Formula  Space group  Theory  Result
Al₃C₃Sc  P6₃/mmc, #194  r2SCAN  mean Bader atomic volume of scandium 9.3 Å³; mean Bader atomic volume of aluminum 4.3 Å³; mean Bader atomic volume of carbon 19.7 Å³
Ge₂IrSc  Immm, #71  r2SCAN  mean Bader atomic volume of scandium 11.7 Å³; mean Bader atomic volume of iridium 23.3 Å³; mean Bader atomic volume of germanium 17.9 Å³
Nd2B6O10(OH)4·H2O  C2/c  r2SCAN+rVV10  n(Nd 5d) per atom summed over filled states 1.1; neodymium 5d band centre (filled states only, valence band top at zero) -2.46 eV; n(H 1s) per atom summed over filled states 0.4; hydrogen 1s band centre (filled states only, valence band top at zero) -6.27 eV; n(B 2p) per atom summed over filled states 1.1; boron 2p band centre (filled states only, valence band top at zero) -5.04 eV
Se₄Sn₅  P2₁/c, #14  r2SCAN+rVV10  electron density-of-states effective mass 0.62 m0; effective density of states in the conduction band at room temperature 1.2e+19 cm⁻³; ΔE to next CB 0.38 eV; mh 0.33 m0; valence-band density-of-states effective mass 0.89 m0; VB effective density of states at room temperature 2.1e+19 cm⁻³